{"compound": "CaCu2Si", "space_group": "R-3m", "system": "(10-10) surface, thickness t = 7.1 Å", "method": "PET-OMAD-S (machine-learned potential)", "specific surface energy [J/m^2]": 1.45}
{"compound": "KTlI2", "space_group": "R-3m", "system": "(11-20) surface, 4.9 Å film", "method": "DFT-r2SCAN", "specific surface energy [J/m^2]": 0.14}
{"compound": "Ga2AlP2Sb", "space_group": "Cm", "system": "(0 1 0) surface, thickness t = 8.0 Å", "method": "DFT-PBEsol", "specific surface energy [J/m^2]": 0.72}
{"compound": "LaPbSbO6", "space_group": "P312", "system": "(11-20) surface, 5.5 Å film", "method": "DFT-HSE06", "specific surface energy [J/m^2]": 1.01}
{"compound": "RuIr2Co", "space_group": "P4/mmm", "system": "(1 1 0) surface, thickness t = 3.8 Å", "method": "DFT-r2SCAN", "remark": "doubtful", "specific surface energy [J/m^2]": 2.92}
{"compound": "Cs2PdBi2", "space_group": "Cmcm", "system": "(0 1 0) surface, thickness t = 22.7 Å", "method": "DFT-PBEsol", "specific surface energy [J/m^2]": 0.13}
{"compound": "BaRh2In5", "space_group": "Immm", "system": "(0 1 0) surface, thickness t = 19.5 Å", "method": "DFT-r2SCAN", "specific surface energy [J/m^2]": 0.88}
{"compound": "Sc2Ni2Si", "space_group": "Immm", "system": "(1 0 0) surface, thickness t = 3.9 Å", "method": "r²SCAN+rVV10", "specific surface energy [J/m^2]": 2.05}
{"compound": "PdAu3Sn6", "space_group": "P21/c", "system": "(001) surface, 19.2 Å film", "method": "BEEF-vdW", "remark": "doubtful: it includes the strain energy of another functional's geometry", "specific surface energy [J/m^2]": 0.64}
{"compound": "Ta6Fe7", "space_group": "R-3m", "system": "(10-11) surface, thickness t = 8.2 Å", "method": "DFT-r2SCAN", "specific surface energy [J/m^2]": 3.02}
{"compound": "TaIrO4", "space_group": "C2/m", "system": "(1 0 0) surface, thickness t = 5.9 Å", "method": "DFT-HSE06", "specific surface energy [J/m^2]": 1.01}
{"compound": "AuAgCuIn", "space_group": "P3m1", "system": "(11-20) surface, thickness t = 4.5 Å", "method": "DFT-HSE06", "remark": "doubtful: it includes the strain energy of another functional's geometry", "specific surface energy [J/m^2]": 0.74}